wurtzite gallium nitride, iron–lithium defect pair (FeGa–LiGa), charge -2, spin 5/2, about Cs symmetry, nucleus: Ga with 4 N at 1.88 to 1.98 Å, 3.15 Å from the atom with the most spin, mean of 2 alike | DD-PBE0 on HSE06 geometries (remark: the isotropic part lacks core polarization) | A$_{iso}$(⁶⁹Ga) 6.47 MHz | dipolar hyperfine coupling T(⁶⁹Ga) (A∥ = A$_{iso}$ + 2T) 0.88 MHz